Calculated properties

amorphous InGaZnO4, O atom (bonded to 1 In, 1 Ga and 2 Zn at 1.87 to 2.27 Å), defect-free, quenched sample 7 | HSE06 on r²SCAN geometries (remark: such values missed their lab check; a learned potential made the glass) | oxygen-17 quadrupolar coupling C_Q 3.32 MHz
amorphous multicomponent oxide with In, Ga and Zn cations in a mole ratio of 1:3:2, O atom (bonded to 1 In and 2 Ga; 2.54 Å from the defect) at an O vacancy holding two H (charge 0; as two H on metals; the missing O was bonded to 2 In, 1 Ga and 1 Zn; nearest metals In at 1.6 Å, Ga at 1.8 Å, Zn at 2.7 Å, In at 3.3 Å and Ga at 3.8 Å) | HSE06 on r²SCAN geometries (remark: such values missed their lab check; a learned potential made the glass; the structure isn't a minimum in HSE06; includes a lasting rearrangement of the glass) | oxygen-17 quadrupolar coupling C_Q -3.72 MHz
amorphous ternary oxide containing gallium and zinc in a mole ratio of 1 to 2, O atom (bonded to 3 Zn; 3.76 Å from the defect) at an O vacancy holding two H (charge +2; as one H on metal and a hydroxyl; the missing O was bonded to 1 Ga and 3 Zn; nearest metals Ga at 1.9 Å, Zn at 1.9 Å, Zn at 2.1 Å, Zn at 2.8 Å and Zn at 3.3 Å) | LAK on r²SCAN geometries (remark: such values missed their lab check; a learned potential made the glass) | oxygen-17 quadrupolar coupling C_Q 3.51 MHz
amorphous ternary oxide containing indium and zinc in a mole ratio of 5 to 1, O atom (bonded to 4 In at 2.08 to 2.34 Å), defect-free, quenched sample 2 | r2SCAN (remark: such values missed their lab check; a learned potential made the glass) | oxygen-17 quadrupolar coupling C_Q 2.60 MHz | asymmetry ηQ of the quadrupole coupling tensor 0.38
amorphous ternary oxide containing gallium and zinc in a mole ratio of 1 to 1, O atom (bonded to 3 Zn; 2.57 Å from the defect) at interstitial H (charge -1; as H on metal; nearest metals Zn at 1.7 Å, Zn at 1.9 Å, Zn at 2.3 Å, Zn at 2.8 Å and Zn at 3.0 Å) | LAK on r²SCAN geometries (remark: such values missed their lab check; a learned potential made the glass; usually not the lowest form at this charge; includes a lasting rearrangement of the glass) | oxygen-17 quadrupolar coupling C_Q 3.77 MHz
amorphous multicomponent oxide with In, Ga and Zn cations in a mole ratio of 3:1:2, O atom (bonded to 3 In and 1 Ga; 3.34 Å from the defect) at an O vacancy holding two H (charge +2; as one H on metal and a hydroxyl; the missing O was bonded to 2 In, 1 Ga and 1 Zn; nearest metals In at 2.0 Å, In at 2.2 Å, Ga at 2.2 Å, Zn at 2.9 Å and Ga at 3.4 Å) | LAK on r²SCAN geometries (remark: such values missed their lab check; a learned potential made the glass; the sign means little, as η is near 1) | oxygen-17 quadrupolar coupling C_Q 3.25 MHz
amorphous In-Ga-Zn oxide (In:Ga:Zn = 1:1:2), O atom (bonded to 1 Ga and 2 Zn; 3.44 Å from the defect) at an O vacancy holding one H (charge -1; as H on metal; the missing O was bonded to 2 Ga and 1 Zn; nearest metals In at 1.8 Å, Zn at 2.1 Å, Ga at 2.7 Å, In at 3.0 Å and Ga at 3.1 Å) | HSE06 on r²SCAN geometries (remark: such values missed their lab check; a learned potential made the glass; it may ionize in a larger cell; metals trap two of the electrons, and in HSE06 such forms are almost never as stable as charge +1) | oxygen-17 quadrupolar coupling C_Q 5.67 MHz
amorphous In-Ga-Zn oxide (In:Ga:Zn = 4:1:1), O atom (bonded to 2 In and 1 Ga at 1.81 to 2.20 Å), defect-free, quenched sample 3 | HSE06 on r²SCAN geometries (remark: such values missed their lab check; a learned potential made the glass) | oxygen-17 quadrupolar coupling C_Q -3.69 MHz
Ga2O3 in the amorphous phase, O atom (bonded to 3 Ga; 3.28 Å from the defect) at interstitial H (charge -1; as a hydroxyl; nearest metals Ga at 2.4 Å, Ga at 2.6 Å, Ga at 2.7 Å, Ga at 2.8 Å and Ga at 2.9 Å) | LAK on r²SCAN geometries (remark: such values missed their lab check; a learned potential made the glass; metals trap two of the electrons, and in HSE06 such forms are almost never as stable as charge +1; includes a lasting rearrangement of the glass) | oxygen-17 quadrupolar coupling C_Q 3.93 MHz
amorphous multicomponent oxide with In, Ga and Zn cations in a mole ratio of 2:2:1, O atom (bonded to 2 In and 1 Ga at 1.81 to 2.24 Å), defect-free, quenched sample 5 | HSE06 on r²SCAN geometries (remark: such values missed their lab check; a learned potential made the glass) | oxygen-17 quadrupolar coupling C_Q 5.10 MHz
amorphous ternary oxide containing indium and zinc in a mole ratio of 2 to 1, O atom (bonded to 3 In and 1 Zn at 2.10 to 2.21 Å), defect-free, quenched sample 2 | HSE06 on r²SCAN geometries (remark: such values missed their lab check; a learned potential made the glass) | oxygen-17 quadrupolar coupling C_Q -2.79 MHz
In2O3 in the amorphous phase, O atom (bonded to 3 In; 3.03 Å from the defect) at interstitial H (charge +1; as a hydroxyl; nearest metals In at 2.6 Å, In at 2.6 Å, In at 2.9 Å, In at 3.0 Å and In at 3.2 Å) | LAK on r²SCAN geometries (remark: such values missed their lab check; a learned potential made the glass) | oxygen-17 quadrupolar coupling C_Q 3.23 MHz